DFT results

At the PBEsol+SOC level, the (10-10) facet of UHg2 intermetallic [P6/mmm, No. 191] (film 4.4 angstroms in thickness) shows a WF of 4.45 eV.
At the r²SCAN level, the (1 0 1) facet of Sr4Ca3 intermetallic [I4/mmm, No. 139] (film 9.1 angstroms in thickness) shows a near-Fermi-level density of states (DOS, window half-width ≈ 0.2 eV) of 1.402 states/eV per atom.
At the HSE06 level, a neutral missing tungsten atom (site 1 of 5) in W5MoIr5Cu intermetallic [Pm, No. 6] (relative to the pure elements, supercell of 24 atoms) (remark: doubtful: it includes the strain energy of another functional's geometry) shows an E_f of 3.77 eV.
At the r2SCAN+rVV10 level, Ir substituting for Pb (6-fold site) in Pb3O4 [P42/mbc] (1 in 12) shows a net spin magnetization integrated over the cell of 1 μ_B and a maximum spin magnetic moment on a single atom of 0.520 μ_B.
According to r²SCAN, neutral interstitial indium in Mg2In9Ga intermetallic [P4/mmm, No. 123] (relative to the pure elements, supercell of 24 atoms) has an E_f of 0.06 eV.
At the HSE06 level, the zirconium titanium platinum silicide ZrTiPt2Si2 [P-4m2, No. 115] shows a unit-cell edge length a of 4.222 angstrom and a length of lattice vector c of 5.975 angstrom.
According to r²SCAN, a substitutional tin impurity at the gallium site (6-fold site) in Y3Cu2Ga9 intermetallic [C2/m, No. 12] (1-in-18 replacement) has a unit-cell edge length a of 12.88 angstrom, a unit cell dimension b of 10.11 angstrom, a length of lattice vector c of 4.149 angstrom, a ⟨d_NN⟩ (dopant site, 6-fold coordination) of 2.786 angstrom and a relative change in volume per atom of 2.595 %.
According to PET-MAD-S 1.6+D3(BJ) (machine-learned potential), an isolated sheet of Sn2ZrS2Se4 [Cm, No. 8] (1L nanosheet) has an energy of cleavage of 0.32 J m-2.
According to SevenNet-l3i5 (machine-learned potential), the (1 0 1) facet of Ti2TaCo3 intermetallic [P4/mmm, No. 123] (film 11.0 angstroms in thickness) has a surface energy per unit area of 1.65 J m-2.
At the LDA level, a neutral missing indium atom (next to 1 In, 2 S and 1 Se) in GaIn3SeS3 [Pm, No. 6] (relative to the pure elements, supercell of 32 atoms) (remark: doubtful: it includes the strain energy of another functional's geometry) shows an E_f of 3.55 eV.
According to PBEsol, the (010) surface of YTaN2 [Pnma] (6.4 Å film) has a near-Fermi-level density of states (DOS, window half-width ≈ 0.2 eV) of 0.508 states/eV per atom.
According to HSE06, a neutral P vacancy (site 7 of 7) in In3GaAl3P7 [Cm] (42-atom cell, from the pure elements) (remark: doubtful: it includes the strain energy of another functional's geometry) has an E_f of 2.61 eV.
According to GW (G₀W₀@r2SCAN), Mo substituting for W in CaWO4 [C2/c] (1 in 4) has a calculated largest gap near E_F of 5.908 eV and a calculated gap between the highest occupied and lowest unoccupied levels of 5.908 eV.
According to r²SCAN, a thin (110)-oriented layer of La3AuZn2 intermetallic (~8 Å thick, outermost Au replaced by Hg) has a WF of 3.28 eV.
At the PBEsol+DMFT level, RuPtAgAl6 intermetallic [P4mm, No. 99] shows a maximum dynamically screened moment of a d shell in the paramagnetic state of 0.072 μ_B, a largest equal-time local magnetic moment of any d shell of 1.363 μ_B and a quasiparticle mass enhancement 1/Z of 1.030.
At the MS2 level, an isolated sheet of SiTe [Cmc21, No. 36] (3 layers thick) shows an E_vac − E_CBM of 3.79 eV.
At the MACE-MPA-0 (machine-learned potential) level, CoCu2 [Fm-3m] (remark: without LO-TO splitting) shows a maximum zone-center phonon frequency (no LO-TO splitting) of 227 cm⁻¹.
According to HSEsol, the (1 0 0) facet of barium palladium indium germanide BaPd2InGe [P4/nmm, No. 129] (film 4.5 angstroms in thickness) (remark: doubtful: it includes the strain energy of another functional's geometry) has a surface energy per unit area of 0.78 J m-2.
At the OFR2 level, a neutral missing germanium atom in tantalum germanide Ta2Ge [I4/mcm, No. 140] (supercell of 24 atoms) shows a near-Fermi-level density of states (DOS, window half-width ≈ 0.4 eV) of 0.637 states/eV per atom.
At the r²SCAN level, a substitutional silicon impurity at the carbon site (site 1 of 2) in Nb4Ta3C2N5 [P3m1, No. 156] (16.7% Si doping) shows a unit-cell edge length a of 2.996 angstrom, a length of lattice vector c of 20.27 angstrom, a ⟨d_NN⟩ (dopant site, 6-fold coordination) of 2.388 angstrom and a relative change in volume per atom of 2.281 %.
According to HSE06, the (0 1 0) facet of gold gallium selenide AuGaSe2 [Pna21, No. 33] (film 8.5 angstroms in thickness) has a calculated E_gap of 2.91 eV.
According to PBEsol, the (11-20) facet of TaNiGa intermetallic [P-6m2, No. 187] (film 8.2 angstroms in thickness) has a surface energy per unit area of 2.34 J m-2.
At the AK13 level, the rubidium cadmium zirconium fluoride RbCdZrF7 [Cmcm, No. 63] shows a calculated largest gap near E_F of 6.481 eV and a calculated gap between the highest occupied and lowest unoccupied levels of 6.481 eV.
At the PBEsol level, a substitutional cobalt impurity at the iron site (site 4 of 4) in Fe15Ni intermetallic [Pm-3m, No. 221] (1-in-30 replacement) shows a substitutional energy of -0.01 eV.
At the PBEsol level, the (1 0 0) facet of Sr2CaZn9 intermetallic [C2/m, No. 12] (film 13.5 angstroms in thickness) shows a near-Fermi-level density of states (DOS, window half-width ≈ 0.2 eV) of 0.527 states/eV per atom.
According to r²SCAN, CsSnF3 [Pnma] has a unit-cell edge length a of 6.826 angstrom, a unit cell dimension b of 4.467 angstrom and a length of lattice vector c of 14.68 angstrom.
At the r²SCAN level, Bi substituting for Si (5-fold site) in CaCu4Si3 [P4/mmm] (1 in 12) shows a substitutional energy of 0.65 eV.
According to HSE06, a substitutional tin impurity at the aluminum site in L12 Al3Ti (1-in-24 replacement) (remark: doubtful) has a substitutional energy of 1.26 eV.
At the PBEsol level, the (1 0 0) facet of Ba3SiCl2 [Immm, No. 71] (film 7.0 angstroms in thickness) shows a surface energy per unit area of 0.52 J m-2.
At the HSE03 level, the (10-10) surface of Fe7Co2 [P-3m1] (6.9 Å film) (remark: doubtful: it includes the strain energy of another functional's geometry) shows a surface energy per unit area of 2.39 J m-2.
According to HSE06, a substitutional niobium impurity at the silicon site in cubic perovskite SrSiO3 (1-in-8 replacement) has a calculated largest gap near E_F of 2.707 eV, a calculated gap between the highest occupied and lowest unoccupied levels of 1.603 eV, a net spin magnetization integrated over the cell of 1 μ_B and a maximum spin magnetic moment on a single atom of 0.751 μ_B.
According to vdW-DF-cx, a substitutional iridium impurity at the platinum site in 1T-PtSe2 (1-in-18 replacement) (remark: doubtful: it includes the strain energy of another functional's geometry) has a substitutional energy of -0.18 eV.